CeCu2Si2 (I4/mmm) was studied in PBE+D3, where its cell parameter a equals 4.025 Å and its c-axis length equals 9.710 Å. In experiments on it, a = 4.1, c = 9.94 Å (ThCr2Si2 type).
Within DFT-HSE06, cristobalite-type BPO4 (I-4) is found to have a cell parameter a of 4.393 Å and a c-axis length of 6.658 Å. When it is measured, a = 4.33 Å (powder, X-ray diffraction).